First-principles data

(11-20)-oriented ordered Na0.5Li2.5P surface (space group P3m1, no. 156), thickness t = 4.3 Å | HSE06 | electron affinity χ 1.99 eV